Simulation summary

formula  symmetry  method  result
SrLaPd2P2  P-3m1  r²SCAN  Sr 4d partial density of states at the Fermi level per eV per Sr atom 0.10; La 5d partial density of states at the Fermi level per eV per La atom 0.19; La 4f partial density of states at the Fermi level per eV per La atom 0.042; Pd 4d partial density of states at the Fermi level per eV per Pd atom 0.20; P 3p partial density of states at the Fermi level per eV per P atom 0.26
Li2AgRhBr6  No. 146  r²SCAN  electron effective mass 1.60 m_0
Mg2Te2O7  Cm  r²SCAN  VB1–VB2 splitting 0.16 eV
C18H22N2O4  No. 2  r²SCAN+rVV10  n-type DOS effective mass 4.4 m_0; conduction-band effective DOS at 300 K 2.3e+20 per cm³; energy separation to the next conduction band 0.31 eV; effective hole mass 23 m_0; hole density-of-states effective mass 14 m_0; NV (300 K) 1.3e+21 per cm³
Sr2Mg6Si3  No. 189  r²SCAN  C11 88.9 GPa; C12 29.2 GPa; C13 17.4 GPa; C33 102 GPa; C44 28.8 GPa
BaNi2Sn  No. 59  r²SCAN  V/N 23.2 Å^3/atom
HfFeGa5  No. 123  r²SCAN  minimum Fe–Ga interatomic distance 2.43 Å; Ga–Ga nearest-neighbor distance 2.62 Å; minimum Hf–Ga interatomic distance 2.88 Å
CuGeAs2  I-42d  r²SCAN  ΔEf -0.02 eV per atom